Simulation summary

Formula; Space group; Case; Functional; Result
half-Heusler ZrNiGe; F-43m, #216; (110) face, 10.3 Å film; PBEsol; electron work function 3.93 eV
CsTl2NbTe4; I-42m, #121; (001) face, 9.0 Å film; HSE06; specific surface energy 0.08 J/m^2
InGa2Te3; C2/m, #12; 2D slab, 1 layer; HSE06+D3; "average nearest-neighbor distance 2.617 Å; height difference Δz between the highest and lowest atoms 5.749 Å; unit-cell edge length a 4.150 Å; b-axis length 23.96 Å"
NbVI6; P-31m, #162; -; r²SCAN+D3(BJ)-ATM; maximum spin magnetic moment on a single atom 2.579 Bohr magnetons